Calculated properties

WFeP2 (P2_1/m, #11), no spin by r2SCAN meta-GGA => calculated VBM–CBM gap 0.0 eV
Ba2InBr5 (I4/mcm, #140) by HSE06 hybrid DFT => calculated direct gap Eg^dir 4.00 eV
BaNiNpN3 (Cmcm, #63) by r2SCAN meta-GGA => enthalpy of formation -1.0 eV per atom
Zr2Ir5AlB2 (P4/mbm) by r2SCAN meta-GGA => enthalpy of formation -0.9 eV per atom
Mg3Ge2H6Cl8 (P-3, #147) by r2SCAN+rVV10 => calculated VBM–CBM gap 4.9 eV
CdIBr (R3m, #160) by r2SCAN+D4 => density 5.36 g/cm³, energy above the lowest-energy combination of other phases 16 meV atom⁻¹
Mn2Ge3O8 (C2/m, #12) by r2SCAN+U => density 5.43 g/cm³, energy above the lowest-energy combination of other phases 4 meV atom⁻¹
Na2Cu2TiS4 (Cm, #8) by DFT (PBE) => enthalpy of formation -1.0 eV per atom
CuSiO3 (Pmma, #51) by DFT (PBE) => density 3.38 g/cm³, energy above the lowest-energy combination of other phases 80 meV atom⁻¹, cohesive energy 5.31 eV per atom
Cr3OsO6(OH)2 (C2/m, #12) by r2SCAN meta-GGA => maximum local magnetic moment 2.37 Bohr magnetons, spontaneous magnetization 0.56 T, lowest energy among non-FM spin configurations, referenced to FM -111 meV per magnetic atom
rhombohedral CrI3 by r2SCAN+rVV10 => enthalpy of formation -0.6 eV per atom [expt.: formation enthalpy = -205 kJ/mol (trigonal)]
Pb(AsF6)F (P-1, #2) by r2SCAN+rVV10 => enthalpy of formation -2.5 eV per atom
CrOCl (Pmmn) by r2SCAN+U (remark: the magnetic order is undecided) => maximum local magnetic moment 2.47 Bohr magnetons, spontaneous magnetization 0.70 T, lowest energy among non-FM spin configurations, referenced to FM 0.1 meV per magnetic atom
CsBa2GdSe4 (Cmcm, #63) by r2SCAN+rVV10 => net magnetic moment μ 0.0 Bohr magnetons per atom
FeCo3AlSi (P3m1, #156) by r2SCAN meta-GGA => net magnetic moment μ 1.0 Bohr magnetons per atom
Cu2GeSe3 (P31m) by r2SCAN meta-GGA => density 5.54 g/cm³, cohesive energy 3.42 eV per atom, electronic density of states at the Fermi level N(EF) 0.441 per eV per atom [expt.: Cu2GeSe3 (tetragonal): density = 5.57 g/cm³ (experimental, not X-ray)]
ScBr3 (P63/mmc) by HSE06 hybrid DFT => calculated direct gap Eg^dir 3.35 eV [expt.: ScBr3 (R-3): optical gap = 3.5 eV (p to d band edge, approximate, optical absorption)]
CsRb3NaAu5 (P4mm) by r2SCAN meta-GGA => calculated VBM–CBM gap 0.0 eV
MnCo2Ni (Fm-3m, #225) by r2SCAN meta-GGA => net magnetic moment μ 1.9 Bohr magnetons per atom
ZnBeCl4 (I-4, #82) by DFT (PBE) => net magnetic moment μ 0.0 Bohr magnetons per atom
Na3Pt2AuPb3 (P-62m, #189), no spin by r2SCAN meta-GGA => mean atomic volume 23 Å³/atom
Ca2Zn2SiN4 (C2/m, #12) by r2SCAN meta-GGA => mean atomic volume 13 Å³/atom
Re2SiAs2 (P-4c2, #116) by r2SCAN+rVV10 => net magnetic moment μ 0.0 Bohr magnetons per atom
ScInF6 (R-3) by r2SCAN0 => enthalpy of formation -3.7 eV per atom
Rb4Mn3F12 (Cmmm) by r2SCAN+U => density 4.07 g/cm³, energy above the lowest-energy combination of other phases -12 meV atom⁻¹
PbMg2O4 (Imma, #74) by r2SCAN meta-GGA => mean atomic volume 12 Å³/atom
LiScF4 (Cccm, #66) by r2SCAN meta-GGA => net magnetic moment μ 0.0 Bohr magnetons per atom
Na2AgFe3O6 (R-3m) by r2SCAN+U => enthalpy of formation -1.6 eV per atom
SrLaCr2O6 (P1) by r2SCAN+U => enthalpy of formation -2.9 eV per atom
KHfTi2O6 (P2_1, #4) by r2SCAN+U => enthalpy of formation -3.2 eV per atom
ErPdSn (Pnma, #62) by DFT (PBE) => enthalpy of formation -0.9 eV per atom
Rb2CuF4 (P2_1/c, #14) by r2SCAN+rVV10 => net magnetic moment μ 0.1 Bohr magnetons per atom